Simulation summary

monoclinic InAlO3 [C2/m, monoclinic] by MACE-MPA-0+D3(BJ) (machine-learned potential) → volume 12.0 Å³/atom
(110)-oriented cubic CdS surface [F-43m, cubic], 10.3 Å thick layer by PW91 → theoretical smallest direct gap 1.648 eV [measured: bulk CdS (sphalerite, F-43m): band gap 2.42 eV (298 K)]
(0001)-oriented rhombohedral InGaO3 surface [R-3, rhombohedral], 18.8 Å thick layer by PBE0@PBE → theoretical band gap 4.03 eV [measured: bulk InGaO3 (β-Ga2O3 type, C2/m): band gap 3.3 eV (approximate)]
monoclinic Sn2S3Se [Cm, monoclinic], sheet, thickness of 2 layers by DFT (LDA) (remark: doubtful) → electron effective mass 0.36 m_e
Bi2O2Se [I4/mmm], (101) surface, 7.4 Å film by DFT-PBEsol → mean distance to the nearest neighbour 2.309 Å, distance between the film's outermost nuclei 5.791 Å, shortest distance between two atoms 2.152 Å
(100)-oriented orthorhombic Li2AgSb surface [Cmcm, orthorhombic], 4.0 Å thick layer by SCAN (remark: doubtful: it includes the strain energy of another functional's geometry) → surface energy 0.46 J/m2
(001)-oriented cubic ZrN surface, 4.6 Å thick layer by PW91 → density of states within about 0.2 eV of the Fermi level 0.424 states/eV per atom
Pb5S4Se [C2/m], neutral S vacancy (site 2 of 2), 30-atom cell, from the pure elements by MACE-MPA-0 (machine-learned potential) → formation energy 1.91 eV